| compound | symmetry | functional | Y spin moment [Bohr magnetons] | Fe spin moment [Bohr magnetons] | observed |
|---|---|---|---|---|---|
| C15 YFe2 | Fd-3m | B3LYP | 0.28 | 3.05 | ordered moment = 1.77 μB (MgCu2 type, for Fe) |